At the HSE06 level, the complex formed by O at an interstitial site and a Sc dopant on a Si site (O<sub>i</sub>–Sc<sub>Si</sub>) in 4H-SiC (space group #186) (4H polytype, charge +1, spin 1, on the quasi-cubic site of Si, about C1 symmetry, nucleus: C with 3 Si at 1.85 to 1.88 Å and 1 Sc at 2.13 Å, 3.68 Å from the atom with the most spin) (remark: the ground state is unsure) shows an isotropic ¹³C hyperfine coupling constant of 25.7 MHz, an anisotropic ¹³C HFC A<sub>aniso</sub> (A∥ = A<sub>iso</sub> + 2A_aniso) of 23.7 MHz, an atomic spin population (Voronoi partitioning) of 0.489 electrons, an integrated s spin density inside the atomic PAW sphere of 0.016 electrons and a site-projected net spin of p character (PAW sphere) of 0.268 electrons. At the HSE06 level, the complex formed by a substitutional Si dopant and a substitutional Mg dopant (Si<sub>C</sub>–Mg<sub>C</sub>) in diamond (C) (charge +1, spin 1/2, about Cs symmetry, nucleus: C with 3 C at 1.52 to 1.53 Å and 1 Si at 1.82 Å, 4.18 Å from the atom with the most spin) (remark: probably depends on the cell's size) shows an isotropic ¹³C hyperfine coupling constant of 20.1 MHz, an anisotropic ¹³C HFC A<sub>aniso</sub> (A∥ = A<sub>iso</sub> + 2A_aniso) of 10.0 MHz, an atomic spin population (Voronoi partitioning) of 0.078 electrons, an integrated s spin density inside the atomic PAW sphere of 0.004 electrons and a site-projected net spin of p character (PAW sphere) of 0.053 electrons.